Relaxed structures from a DFT study of interstitial O near the interface of amorphous Al2O3 on β-Ga2O3(-201)

They can include metastable forms and reference structures, such as a clean host or a free molecule. Learned potentials proposed many of the starting structures, and made any amorphous part.

A periodic cell (Al96Ga120O325, charge +1, net moment 1 μB), relaxed in HSE06:
541
Lattice="10.9108 10.5813 0 -10.2616 10.5813 0 0 0 25.3893" pbc="T T T"
Al 0.463 9.927 0.031
Al 0.776 20.517 0.037
Ga -4.631 8.683 0.126
Ga 5.971 8.68 0.12
Ga 3.669 6.66 0.217
Ga 3.989 17.242 0.237
Ga -0.719 2.252 0.353
Ga 1.681 4.23 0.449
Ga -2.437 10.725 0.432
Ga 8.151 10.725 0.423
Ga -0.389 12.829 0.361
Ga 2.002 14.823 0.464
O 3.369 4.856 0.809
O -5.15 6.944 0.781
O 5.441 6.943 0.77
O 3.692 15.439 0.825
O -2.979 9.068 1.014
O 7.604 9.075 1.027
O 0.978 2.664 1.079
O 0.395 5.51 1.072
O -5.827 9.957 1.105
O 4.764 9.954 1.105
O 1.311 13.24 1.071
O 0.716 16.099 1.078
O -2.199 6.131 1.168
O -0.672 11.042 1.167
O 9.911 11.048 1.177
O -6.381 12.49 1.242
O 4.205 12.488 1.244
O -4.06 14.597 1.161
O 6.523 14.597 1.163
O -1.876 16.713 1.171
O 2.606 7.692 1.287
O -0.1 8.491 1.31
O -8.746 10.429 1.325
O 1.844 10.423 1.318
O -3.61 12.018 1.255
O 6.969 12.015 1.261
O 2.928 18.279 1.301
O 0.22 19.076 1.322
O -1.779 3.388 1.413
O -1.456 13.962 1.407
Ga -4.141 5.887 2.021
Ga -3.814 16.472 2.013
Ga -5.927 14.346 2.079
Ga 4.66 14.344 2.088
Ga 1.036 7.189 2.25
Ga -1.901 8.024 2.186
Ga -7.379 9.281 2.173
Ga 3.213 9.275 2.163
Ga -8.195 12.183 2.235
Ga 2.399 12.181 2.237
Ga -1.576 18.612 2.191
Ga 1.357 17.779 2.263
Ga -5.203 11.378 2.422
Ga 5.388 11.377 2.426
Ga -1.215 4.948 2.486
Ga -2.998 13.484 2.484
Ga 7.589 13.483 2.483
Ga -0.89 15.531 2.482
Ga 0.256 10.108 2.628
Ga 0.575 20.695 2.634
O 2.754 3.218 3.147
O 4.93 5.315 3.11
O -3.477 7.368 3.142
O 7.11 7.366 3.143
O 5.253 15.897 3.12
O 3.075 13.799 3.151
O -0.696 6.718 3.261
O -6.951 10.97 3.302
O 3.636 10.968 3.3
O -4.76 13.105 3.334
O 5.825 13.108 3.338
O -0.373 17.3 3.267
O -2.926 4.639 3.364
O 2.072 6.03 3.426
O -6.302 8.188 3.42
O 4.286 8.187 3.414
O 1.481 8.831 3.409
O -1.338 9.456 3.438
O 9.247 9.458 3.449
O -2.597 15.217 3.361
O 2.395 16.613 3.433
O 1.803 19.419 3.419
O 0.615 1.083 3.483
O -4.132 10.255 3.501
O 6.453 10.256 3.509
O 0.94 11.662 3.475
O -0.068 3.929 3.57
O -1.939 12.346 3.595
O 8.645 12.35 3.6
O 0.258 14.508 3.562
Ga 3.782 6.497 3.953
Ga -4.604 8.539 4.014
Ga 5.983 8.537 4.013
Ga 4.105 17.08 3.961
Ga 1.655 4.359 4.067
Ga -0.258 12.848 4.148
Ga 1.978 14.942 4.071
Ga -0.585 2.268 4.154
Ga -2.473 10.685 4.154
Ga 8.112 10.688 4.16
Ga -0.825 6.878 5.136
Ga -0.5 17.461 5.141
Ga -3.023 4.767 5.215
Ga -7.064 11.099 5.162
Ga 3.526 11.099 5.16
Ga -4.878 13.225 5.195
Ga 5.708 13.228 5.2
Ga -2.695 15.346 5.211
Ga 1.388 8.95 5.251
Ga 1.709 19.536 5.26
O -1.317 5.205 5.724
O 0.857 7.275 5.735
O -7.514 9.43 5.75
O 3.074 9.428 5.744
O -5.361 11.537 5.711
O 5.226 11.538 5.713
O -3.182 13.66 5.745
O -0.99 15.784 5.722
O 1.181 17.858 5.741
O 7.403 13.662 5.751
O 1.502 4.483 5.931
O 3.677 6.6 5.859
O -4.717 8.707 5.896
O 5.871 8.704 5.895
O -6.028 14.416 5.947
O 1.826 15.066 5.934
O 3.998 17.184 5.867
O -0.71 2.389 6
O -4.169 5.958 5.958
O -1.969 8.051 5.953
O 0.217 10.161 5.986
O -2.57 10.836 5.993
O 8.016 10.839 5.999
O -8.192 12.291 5.975
O 2.396 12.292 5.969
O -0.383 12.969 5.994
O 4.557 14.42 5.952
O -3.841 16.538 5.954
O -1.642 18.634 5.959
O 0.538 20.746 5.994
Ga 4.859 5.381 6.939
Ga 4.108 8.349 6.937
Ga -6.483 8.352 6.945
Ga 5.181 15.965 6.948
Ga 0.507 1.136 6.99
Ga 2.685 3.252 6.973
Ga -0.293 4.142 6.988
Ga 1.907 6.229 6.952
Ga -3.529 7.491 6.959
Ga 7.06 7.49 6.958
Ga -1.348 9.588 6.982
Ga 9.238 9.59 6.992
Ga -4.327 10.483 6.973
Ga 6.262 10.485 6.975
Ga 0.835 11.716 6.981
Ga -2.151 12.609 7.01
Ga 8.434 12.611 7.019
Ga 3.009 13.834 6.974
Ga 0.033 14.725 6.987
Ga 2.23 16.815 6.961
O 2.531 7.782 7.94
O 0.921 2.905 7.995
O -1.856 3.58 8.007
O 3.112 5.026 7.983
O 0.351 5.664 7.992
O -5.306 7.131 7.979
O 5.283 7.126 7.972
O -3.123 9.233 7.988
O 7.463 9.233 7.991
O -5.87 9.898 7.972
O 4.717 9.895 7.966
O -0.941 11.361 7.997
O 9.643 11.365 8.009
O -3.714 12.03 7.997
O 6.87 12.033 7.999
O 1.247 13.485 7.992
O -1.53 14.157 8.003
O 3.433 15.609 7.99
O 0.674 16.246 7.996
O 2.852 18.368 7.952
O -2.497 6.428 8.218
O -0.31 8.525 8.217
O -8.716 10.646 8.222
O 1.873 10.646 8.214
O -6.533 12.773 8.209
O 4.052 12.774 8.21
O -4.363 14.902 8.21
O 6.221 14.905 8.217
O -2.17 17.007 8.216
O 0.017 19.108 8.226
Ga -3.007 4.767 8.803
Ga -0.802 6.85 8.784
Ga 1.39 8.96 8.758
Ga -7.02 11.091 8.759
Ga 3.57 11.089 8.753
Ga -4.853 13.23 8.784
Ga 5.731 13.231 8.79
Ga -2.68 15.346 8.796
Ga -0.478 17.434 8.791
Ga 1.713 19.545 8.78
Ga 5.189 7.248 9.838
Ga -5.409 7.255 9.845
Ga -3.227 9.362 9.849
Ga -1.052 11.489 9.848
Ga 0.799 3.042 9.854
Ga 2.996 5.149 9.851
Ga 7.363 9.364 9.854
Ga 9.533 11.492 9.865
Ga 1.126 13.625 9.851
Ga 3.315 15.734 9.86
O 0.317 1.359 10.409
O 2.5 3.47 10.397
O 4.686 5.584 10.427
O -3.72 7.689 10.423
O 6.876 7.686 10.416
O -1.538 9.81 10.41
O 9.051 9.81 10.416
O 0.642 11.938 10.399
O 2.825 14.052 10.403
O 5.006 16.17 10.434
O -0.358 4.235 10.635
O -6.575 8.436 10.625
O 4.028 8.434 10.615
O 1.276 9.081 10.617
O -4.385 10.564 10.62
O 6.204 10.571 10.613
O -7.134 11.217 10.621
O 3.461 11.214 10.616
O -2.204 12.684 10.637
O 8.377 12.692 10.64
O -4.955 13.351 10.649
O -0.031 14.82 10.625
O 1.596 19.674 10.642
O -3.103 4.894 10.671
O 1.845 6.331 10.662
O -0.905 6.988 10.651
O 5.63 13.353 10.654
O -2.778 15.472 10.664
O 2.167 16.921 10.672
O -0.579 17.575 10.657
Ga 2.474 7.869 11.644
Ga -0.487 8.725 11.643
Ga -5.946 9.985 11.613
Ga 4.659 9.982 11.613
Ga -8.9 10.865 11.636
Ga 1.703 10.856 11.604
Ga -3.773 12.113 11.633
Ga 6.816 12.11 11.643
Ga -1.585 14.245 11.641
Ga -1.91 3.657 11.656
Ga 0.271 5.762 11.675
Ga -2.688 6.63 11.703
Ga -6.726 12.997 11.653
Ga 3.869 12.995 11.659
Ga -4.552 15.113 11.707
Ga 6.032 15.113 11.708
Ga 0.594 16.348 11.675
Ga -2.359 17.219 11.703
Ga 2.786 18.457 11.671
Ga -0.166 19.322 11.668
O -2.058 8.184 12.646
O 0.144 10.277 12.598
O -8.271 12.401 12.633
O 2.317 12.391 12.625
O 0.448 20.878 12.627
O -4.257 6.075 12.699
O -7.695 9.624 12.688
O 2.891 9.609 12.654
O -5.534 11.754 12.701
O 5.065 11.758 12.709
O -3.319 13.88 12.731
O 7.26 13.886 12.735
O -6.128 14.543 12.655
O 4.456 14.545 12.659
O -3.928 16.655 12.69
O -1.728 18.765 12.656
O -0.867 2.589 12.841
O -1.46 5.427 12.767
O 0.694 7.534 12.769
O -4.925 8.92 12.84
O 5.693 8.92 12.832
O -2.737 11.036 12.836
O 7.851 11.036 12.843
O -0.534 13.174 12.815
O -1.13 16.01 12.759
O 1.019 18.129 12.79
O 1.305 4.684 12.855
O 3.474 6.851 12.943
O 1.626 15.268 12.855
O 3.789 17.43 12.96
Ga -1.019 11.485 13.262
Ga 9.548 11.491 13.348
Ga 0.828 3.008 13.395
Ga 2.974 5.157 13.446
Ga -3.234 9.352 13.375
Ga 7.376 9.359 13.413
Ga 1.158 13.587 13.376
Ga -5.423 7.27 13.462
Ga 5.173 7.277 13.451
Ga 3.295 15.734 13.454
Al 2.817 9.726 14.419
Al -7.773 9.748 14.458
Al -5.606 11.814 14.49
Al 5.007 11.795 14.51
Al -3.355 13.967 14.531
Al 7.218 13.968 14.531
Al -1.442 5.505 14.586
Al 0.577 7.637 14.575
Al -1.104 16.095 14.577
Al 0.9 18.236 14.602
O 4.462 10.158 14.936
O -6.115 10.19 15.009
O -3.971 12.327 14.961
O 6.629 12.347 14.997
O -1.684 14.471 15.046
O -2.039 3.889 15.067
O 0.194 5.98 15.11
O 2.172 8.238 15.145
O 1.645 10.82 15.135
O -1.121 11.548 15.113
O 0.527 16.567 15.121
O 0.742 2.929 15.225
O -3.366 9.531 15.217
O -8.95 10.842 15.156
O 9.421 11.569 15.187
O 1.075 13.491 15.207
O -4.577 15.115 15.184
O 6.003 15.121 15.21
O 2.5 18.833 15.171
O 2.884 5.068 15.258
O -2.557 6.697 15.314
O -5.234 7.379 15.309
O 5.354 7.38 15.297
O 7.278 9.496 15.255
O 3.21 15.626 15.263
O -2.231 17.268 15.305
O -0.577 8.755 15.374
O -6.735 12.903 15.354
O 3.865 12.894 15.353
O -0.262 19.345 15.407
Al -4.133 6.078 15.917
Al -2.797 11.273 15.894
Al -3.813 16.656 15.892
Al -8.405 12.312 16.024
Al 2.202 12.299 15.987
Al -0.02 10.348 16.116
Al 7.644 11.264 16.111
Al -6.21 14.502 16.078
Al 4.4 14.486 16.096
Al -0.945 2.745 16.207
Al -5.007 9.04 16.174
Al 5.581 9.057 16.156
Al 10.51 10.367 16.172
Al -0.596 13.346 16.195
Al 1.348 5.162 16.438
Al -2.104 8.305 16.416
Al 8.467 8.299 16.425
Al 1.702 15.747 16.451
Al 2.346 8.31 16.944
O -2.364 12.863 16.923
Al 2.656 18.9 16.973
O 0.116 1.389 17.125
O -1.921 10.162 17.124
O 5.976 10.708 17.055
O 0.44 11.943 17.092
O 8.302 12.854 17.051
O -0.127 4.193 17.184
O 3.951 9.049 17.248
O 8.723 10.215 17.239
O 0.246 14.736 17.201
O 1.505 6.794 17.348
O -3.834 8.064 17.335
O 6.755 8.084 17.335
O -6.632 9.04 17.267
O -4.546 10.649 17.288
O 2.607 4.169 17.416
O -3.641 5.258 17.39
O 1.052 9.463 17.445
O 2.999 14.773 17.43
O -3.324 15.837 17.365
O 1.828 17.371 17.356
O 2.944 11.622 17.535
O 1.367 20.053 17.456
O -7.657 11.613 17.56
O -5.207 14.18 17.618
O -1.272 7.21 17.709
O 5.435 14.109 17.662
O -0.953 17.768 17.707
Al 4.43 10.716 17.906
Al -6.215 10.684 17.97
Al -3.33 14.002 18.011
Al 7.308 13.986 18.079
Al -9.198 11.018 18.295
Al 1.43 11.016 18.26
Al -2.362 5.945 18.357
Al -2.056 16.517 18.354
Al -3.062 10.984 18.462
Al 3.773 4.137 18.703
Al 0.325 7.432 18.693
Al 4.158 14.704 18.72
Al 0.641 17.987 18.697
Al 8.11 11.102 18.821
Al -0.379 4.107 18.915
Al -0.057 14.66 18.933
O -1.812 14.814 18.942
O -2.129 4.258 18.987
Al -3.983 8.223 19.112
Al 6.619 8.259 19.107
O -1.468 11.858 19.051
O -3.827 12.539 19.083
O 6.952 12.491 19.158
O 0.091 5.759 19.563
O 2.065 7.912 19.641
O 0.423 16.311 19.565
O 2.424 18.481 19.637
O 4.13 5.565 19.669
O -3.095 6.798 19.729
O -5.673 8.326 19.723
O 4.907 8.338 19.706
O -3.062 9.635 19.668
O 7.535 9.618 19.707
O -5.946 11.008 19.71
O 4.682 11.023 19.66
O 4.499 16.14 19.677
O -2.794 17.369 19.715
O 0.442 2.876 19.863
O -0.327 8.626 19.921
O 1.425 10.779 19.942
O 9.453 11.253 19.898
O 0.801 13.464 19.925
O 0.035 19.154 19.925
O -9.109 10.751 19.962
O -6.811 13.535 19.985
O 3.823 13.528 19.994
Al 3.584 7.184 20.119
Al 3.919 17.744 20.135
O -1.098 11.313 20.156
Al 5.551 12.643 20.279
Al -5.129 12.679 20.3
Al 1.91 3.072 20.825
Al -6.195 9.688 20.824
Al 4.41 9.712 20.792
Al 2.305 13.707 20.839
Al -0.077 1.263 20.911
Al 1.203 9.097 20.859
Al -1.611 9.505 20.917
Al 9.048 9.592 20.868
Al 1.542 19.678 20.855
O -4.486 14.303 20.992
O 6.135 14.292 20.981
Al 0.453 11.896 21.078
Al 4.997 5.302 21.348
Al 0.307 5.811 21.312
Al 0.63 16.407 21.314
Al -2.619 6.452 21.406
Al 5.342 15.865 21.352
Al -2.295 17.065 21.393
O 1.646 4.66 21.676
O 1.991 15.266 21.69
O -1.359 5.219 21.847
O -6.506 6.851 21.815
O 4.071 6.871 21.799
O -7.686 9.411 21.787
O 2.895 9.443 21.756
O -1.038 15.807 21.84
O -1.974 8 21.947
O 0.015 10.249 21.931
O -1.626 18.596 21.919
O 0.329 20.809 21.923
O 1.557 1.826 21.959
O 0.864 7.329 22
O 5.729 12.045 21.972
O -4.871 12.059 21.979
O 1.977 12.437 21.991
O 1.214 17.903 22.012
O -4.196 6.228 22.082
O 6.385 6.238 22.071
O -5.038 9.307 22.085
O 5.524 9.318 22.088
O -1.106 2.192 22.244
O -2.454 10.537 22.304
O 8.138 10.521 22.332
O -0.724 12.789 22.283
O 4.271 4.415 22.783
Al -5.116 7.637 22.838
Al 5.471 7.643 22.826
Al 6.478 10.639 22.754
Al -4.119 10.652 22.753
Al -4.666 13.723 22.776
Al 5.926 13.701 22.77
O 4.596 14.968 22.765
Al -1.708 3.712 22.915
Al -1.37 14.319 22.923
Al 2.628 4.753 23.18
Al -1.017 11.215 23.241
Al 9.58 11.212 23.222
Al 2.971 15.357 23.194
O -3.405 3.689 23.5
O -3.07 14.263 23.498
Al -7.497 9.408 23.577
Al 3.099 9.406 23.553
Al 1.722 1.715 23.683
Al 0.965 7.366 23.736
Al -1.977 8.262 23.711
Al 2.082 12.311 23.738
Al 1.291 17.955 23.743
Al -1.646 18.876 23.665
O -3.686 7.951 23.999
O 6.907 7.965 23.982
O -7.218 11.112 24.106
O 3.381 11.104 24.117
O 2.039 3.403 24.154
O 2.178 6.133 24.208
O -0.732 7.023 24.247
O -6.325 8.164 24.194
O 4.255 8.153 24.182
O 2.373 14.007 24.168
O 2.518 16.73 24.227
O -0.408 17.622 24.243
O 1.52 8.946 24.256
O 1.84 19.531 24.276
O 0.227 1.019 24.362
O -0.847 4.135 24.416
O -1.177 9.711 24.394
O 9.409 9.72 24.408
O 0.569 11.597 24.362
O -4.995 12.994 24.413
O 5.589 12.983 24.411
O -0.517 14.737 24.422
O -4.399 10.494 24.5
O 6.195 10.487 24.505
O -2.002 12.231 24.673
O 8.578 12.246 24.684
Al -5.78 11.549 25.152
Al 4.821 11.536 25.163
Al -3.448 13.447 25.159
Al 7.134 13.448 25.157
Al -1.008 5.639 25.31
Al -0.684 16.245 25.308
